First-principles data

With r2SCAN, we obtain for cubic CdTe (No. 216) (in shear on (001) along [100], other stresses relaxed) a volumetric strain at a shear strain of 1.4% of 0.0 %, a volumetric strain at a shear strain of 3.5% of 0.0 %, a volumetric strain at a shear strain of 7% of -0.2 %, a volumetric strain at a shear strain of 10.5% of -0.3 %, a volumetric strain at a shear strain of 14% of -0.6 % and a volumetric strain at a shear strain of 17.5% of -0.9 %.
Calculations on I loss from SiI3N(CH3)2* to give SiI2N(CH3)2* and I* on the Si-terminated (210) facet of HfSi (axis convention b < c < a) with RPBE//rev-vdW-DF2 (remark: not checked against measurements; an adsorbate has partly split) yield an energy change of the surface reaction, each species adsorbed on its own of -1.20 eV.
With PBEsol at r2SCAN's lattice, we obtain for a Be atom occupying a B lattice site neighboring a Si atom occupying a B lattice site in cubic BN (charge 0, Cs symmetry) an interatomic distance d_Si–N from the defect Si, averaged over 4 adjacent N atoms of 1.686 angstrom and an interatomic distance d_Be–N from the defect Be, averaged over 4 adjacent N atoms of 1.646 angstrom.
Calculations on a metal with a share of the trapped electrons at an O vacancy holding one H (charge -1; with two electrons trapped on metals) in amorphous InGaO_x (In/Ga = 1/5) with HSE06 ΔSCF on r2SCAN geometries (remark: not checked against measurements; a learned potential made the glass; without the cell's charged background, about 0.2 eV higher per unit of positive charge; some sites may ionize in a larger cell; some sites include a lasting rearrangement of the glass; most sites are probably less stable than at charge +1) yield a ΔE_B(In 3d) relative to the In average in the defect-free film (mean of 13 sites where the atom is In) of -0.55 eV, a lower end of the range of In 3d binding-energy shifts ΔE_b at 13 In sites (zero at the In mean of the film without defects) of -1.13 eV and a highest indium 3d binding-energy shift among the 13 sites occupied by indium, with that element's mean in the defect-free film taken as zero of -0.01 eV.
With RPBE//r2SCAN+rVV10, we obtain for the reaction 1/2 O2(g) → O(surface) on O-covered ZrN(100) at a coverage of 28.6 O atoms/nm², starting from the clean surface (0.84 nm² cell) (remark: not checked against measurements; a rebuilt layer, which a real surface needn't reach; its electronic state is in doubt; the slab may be too thin) a mean energy change of the reaction on going from zero to this coverage of -2.83 eV and an incremental reaction energy, averaged from 19.1 per nm² up to this coverage of -2.42 eV.
With ωB97M-V//ωB97X-D3(BJ), we obtain for the product-side complex on the gas-phase ligand-exchange pathway from WH3Br2 + SiH4 to WH4Br + SiH3Br (doublet) (remark: not checked against measurements; strong spin-orbit coupling is left out) a 298 K enthalpy referenced to the isolated reactants of -13.2 kJ mol⁻¹.
Calculations on Ga on the As site neighboring a Mg atom occupying a Ga lattice site in zinc-blende GaAs (in its lowest form at each charge) with HSE06 yield a thermodynamic transition level ε(0/-1) relative to the valence band maximum at a hydrostatic volumetric strain of -1.5% of 0.280 eV, a thermodynamic transition level ε(0/-1) relative to the valence band maximum at a hydrostatic volumetric strain of +1.5% of 0.298 eV, a (0/-1) transition level above the valence band maximum under -2% biaxial (001) in-plane strain, for the lowest-energy orientation of 0.239 eV, a (0/-1) transition level above the valence band maximum under +2% biaxial (001) in-plane strain, for the lowest-energy orientation of 0.190 eV, an ε(0/-1) − E_VBM for the lowest-energy orientation under [110] uniaxial stress at -1% strain of 0.223 eV and an ε(0/-1) − E_VBM for the lowest-energy orientation under [110] uniaxial stress at +1% strain of 0.280 eV.
With rev-vdW-DF2 on r2SCAN+rVV10 geometries, we obtain for a lone F atom on a substrate-free monolayer of hexagonal BN with one vacant N site (the relaxed defect's two sides differ, and one is called the upper) (remark: r2SCAN+rVV10 missed the one such barrier measured; only between two bound sites, not for getting free; leaving the opening costs more; partly strain, at r2SCAN+rVV10's lattice constant) an activation energy for crossing the sheet downward from its landing site of 3.68 eV and a permeation barrier from below, referenced to the landing site of 3.68 eV.